According to optPBE-vdW, the (010) facet of PtAu4Ag (Cmc21) (22.1 Å film) (remark: doubtful: the cells may differ in a second way, such as a distortion that only some of them made, so their differences needn't come from the stated change) has a vacuum work function of 5.2 eV.
According to r²SCAN, PdAu2Sn4 (C2/m) has an a-axis length of 7.704 Å, a lattice parameter b of 4.445 Å, a lattice parameter c of 9.768 Å, a ρ of 10.04 g/cm³, an avg. NN distance rNN of 2.767 Å and a mean interatomic distance between palladium and its 8 nearest neighbouring atoms of 2.799 Å.
At the LDA level, the (11-20) facet of rock-salt SnTe (13.3 Å film) (remark: doubtful: it includes the strain energy of another functional's geometry) shows a surface energy σ of 0.4 J m⁻².
According to r²SCAN, a neutral Al-on-C antisite (site 1 of 3) in HfTi5AlC3 (R3m) (40-atom cell, from the pure elements) has a defect formation energy of 5.9 eV.
According to HSE06+D3, a 2D form of RhPCl2 (P3m1) (1 layer) has a theoretical direct band gap of 3.644 eV.
According to vdW-DF3-opt2, In on the Zn site (In_{Zn}) (site 2 of 3) in wadsleyite-type Zn2SiO4 (1 in 8) has a theoretical widest gap in the density of states around EF of 1.865 eV and a theoretical E_LUMO − E_HOMO of 0.000 eV. In experiments on undoped Zn2SiO4 (willemite, R-3), the band gap is 5.4 eV.
At the PBE0 level, ilmenite-type ZnTiO3 (R-3) shows a theoretical widest gap in the density of states around EF of 5.526 eV and a theoretical E_LUMO − E_HOMO of 5.526 eV. In experiments on it, the band gap is 3.1 eV.
At the HSE06 level, CmCl3 (P63/m) shows a largest atomic spin magnetic moment of 6.783 μ_B.